First-principles data

Within HSE06 hybrid DFT, Pt on Bi's site in rhombohedral Bi2Te3 in R-3m is found to have a closest platinum–tellurium distance, charge state +1 of 2.69 Å, an off-centre displacement of the Pt atom at charge +1 of 0.34 Å, a closest platinum–tellurium distance, charge state -1 of 2.65 Å and an off-centre displacement of the Pt atom at charge -1 of 0.25 Å.
Within r²SCAN+rVV10, a Pt-on-Sb substitution (Pt(Sb)) in BiSbTe3 in P2/m (chemically ordered alloy) is found to have a closest platinum–tellurium distance, charge state +1 of 2.74 Å, an off-centre displacement of the Pt atom at charge +1 of 0.27 Å, a closest platinum–tellurium distance, charge state -1 of 2.67 Å and an off-centre displacement of the Pt atom at charge -1 of 0.28 Å.